First-principles data

formula	symmetry	functional	result
Pd<sub>2</sub>OF<sub>2</sub>	No. 15	r2SCAN	mean atomic volume 14.4 A^3/atom
CeEuAl<sub>2</sub>O<sub>6</sub>	No. 225	PBE	B<sub>0</sub> 191 GPa
BaMnO2	C2/c	r2SCAN+U	magnetic moment per atom 0.00 Bohr magnetons per atom
Ca(BF<sub>4</sub>)Br	No. 160	r2SCAN	formation energy per atom -3.19 eV per atom
KBaP5	Imm2	r2SCAN+rVV10	mean atomic volume 28.9 A^3/atom
La<sub>3</sub>NiO<sub>6</sub>	No. 10	r2SCAN	theoretical density 6.39 g/cm3; energy relative to competing phases 56 meV per atom; cohesive energy 6.38 eV per atom
Ni<sub>2</sub>MnSe<sub>3</sub>	No. 194	r2SCAN+rVV10	theoretical band gap 0.44 eV
Be2H2(NH2)Br	C2	r2SCAN+rVV10	theoretical offset of the lowest direct gap above the band gap E<sub>g</sub> in a free-standing single layer 0.36 eV; monolayer ionization potential 5.97 eV; work function difference ΔΦ between the two faces of a free-standing layer 2.81 eV; theoretical bandgap difference ΔE<sub>g</sub> (isolated layer minus bulk crystal) -1.25 eV; total magnetic moment per area of an isolated single layer 0 μB per nm²